Calculated properties

| compound | symmetry | system | functional | remark | result |
|---|---|---|---|---|---|
| monoclinic intermetallic Ti₂Fe₃Pt₄ | C2/m | - | MACE-MPA-0 (machine-learned potential) | - | volume 14 Å³ per atom |
| orthorhombic GaB₂N₃ | Amm2 | - | rev-vdW-DF2 | - | electron effective mass 0.56 m_e |
| tetragonal intermetallic Nb₄VMn₅ | P4/mmm | - | MACE-MPA-0 (machine-learned potential) | - | ΔE_f -0.2 eV per atom |
| tetragonal intermetallic Ta₅Mo₄(100) surface | I4/mmm | 14.5 Å film | DFT (PBEsol) | - | electron work function 4.1 eV |
| Ag8P | I4/mmm | neutral Ag vacancy (next to 11 Ag and 1 P), 27-atom cell, Ag-rich | MS1 | doubtful: it includes the strain energy of another functional's geometry | energy of formation 0.8 eV |
| monoclinic lithium platinate | C2/m | - | SevenNet-0+D3(BJ) (machine-learned potential) | - | ΔE_f -1.4 eV per atom |
| intermetallic MgMnAu₂ | - | (110)-oriented slab, about 9 Å thick | HSE06 hybrid DFT | - | net magnetization 1.2 μ_B/atom |
| monoclinic ordered KAlSe₀.₅S₀.₅Te | C2 | - | DFT (PBEsol) | - | theoretical band gap 2.6 eV |
| tetragonal SrCuRhSb₂ (strontium copper rhodium antimonide) | P4/nmm | (100) face, 9.1 Å film | DFT (PBEsol) | - | E_surf 0.8 J/m2 |
| tetragonal Hf₄ZrN₄ (hafnium zirconium nitride) | I4/m | - | DFT (PBEsol) | - | N(E) within ~0.4 eV of E_F 0.375 states/eV per atom |
| monoclinic BaSr₂Ag₃O₆ (barium strontium silver oxide) | C2/m | - | r2SCAN meta-GGA | - | mean interatomic distance between strontium and its 8 nearest neighbouring atoms 2.712 Å |
| Ca3Ni8In | R3m | - | rMS-RPBEl | - | N(E) within ~0.4 eV of E_F 0.830 states/eV per atom |